Calculated properties

Within r2SCAN+U, F12 Li1 Tl2 V3 (space group R-3m, rhombohedral) is found to have a shortest V–F bond length of 1.88 Å, a shortest Li–F bond length of 2.03 Å and a shortest Tl–F bond length of 2.85 Å.
Cu1 Nb1 Ni1 (space group P-6m2, hexagonal) was studied in r2SCAN, where its shortest Ni–Cu bond length equals 2.41 Å and its shortest Nb–Nb distance equals 2.61 Å.
Within r2SCAN+U, Cl6 Cs2 Np1 Tl1 (space group Pmmn, orthorhombic) is found to have a shortest Np–Cl bond length of 2.72 Å, a shortest Tl–Cl bond length of 3.11 Å and a shortest Cs–Cl bond length of 3.53 Å.
Cl6 Na2 Rh1 Tl1 (space group R3, rhombohedral) was studied in r2SCAN+rVV10, where its shortest Rh–Cl bond length equals 2.35 Å, its shortest Na–Cl bond length equals 2.72 Å and its shortest Tl–Cl bond length equals 2.98 Å.
Ba2Pt4In3 (space group Cmce) was studied in r2SCAN, where its shortest Pt–In bond length equals 2.77 Å and its shortest Ba–Pt bond length equals 3.08 Å.
Within r2SCAN, Ga4 Pt3 Sr1 (space group P4/mmm, tetragonal) is found to have a shortest Pt–Ga bond length of 2.53 Å and a shortest Sr–Pt bond length of 3.34 Å.
Ge4 O7 Rb2 (space group P-3m1, trigonal) was studied in r2SCAN, where its shortest Ge–O bond length equals 1.73 Å and its shortest Rb–O bond length equals 2.98 Å.
C12H12BN8O4PbRe (space group P-1, triclinic) was studied in r2SCAN+rVV10, where its shortest C–H bond length equals 1.07 Å, its shortest C–N bond length equals 1.32 Å, its shortest B–N bond length equals 1.54 Å, its shortest Re–O bond length equals 1.72 Å and its shortest Pb–N bond length equals 2.43 Å.
Within r2SCAN+rVV10, Ac1 Na2 Sm1 Te4 (space group P2/m, monoclinic) is found to have a shortest Sm–Te bond length of 3.16 Å, a shortest Na–Te bond length of 3.20 Å and a shortest Ac–Te bond length of 3.29 Å.
Within r2SCAN+U, Ni1 O5 Rh1 Sr2 (space group Cc, monoclinic) is found to have a shortest Ni–O bond length of 1.87 Å, a shortest Rh–O bond length of 2.00 Å and a shortest Sr–O bond length of 2.43 Å.
Within r2SCAN, skutterudite CePt4Ge12 is found to have a shortest Pt–Ge bond length of 2.50 Å and a shortest Ce–Ge bond length of 3.33 Å.
Hf4 N6 Y1 (space group Cmcm, orthorhombic) was studied in r2SCAN, where its shortest Hf–N bond length equals 2.03 Å and its shortest Y–N bond length equals 2.33 Å.
Al2 Fe2 Ir1 Rh1 Zr2 (space group P-4m2, tetragonal) was studied in r2SCAN, where its shortest Zr–Fe bond length equals 2.66 Å, its shortest Zr–Rh bond length equals 2.66 Å, its shortest Fe–Al bond length equals 2.67 Å and its shortest Ir–Al bond length equals 2.67 Å.
Within r2SCAN, Pd6 S1 Sn1 Te1 (space group I4mm, tetragonal) is found to have a shortest Pd–S bond length of 2.33 Å, a shortest Pd–Te bond length of 2.73 Å, a shortest Pd–Sn bond length of 2.80 Å and a shortest Pd–Pd distance of 2.82 Å.
LaRhAg2 (space group I4/mmm) was studied in r2SCAN, where its shortest Ag–Ag distance equals 2.84 Å and its shortest La–Rh bond length equals 2.84 Å.
Within r2SCAN, Mn4 P2 Y1 (space group P42/mnm, tetragonal) is found to have a shortest Mn–P bond length of 2.39 Å and a shortest Y–P bond length of 2.89 Å.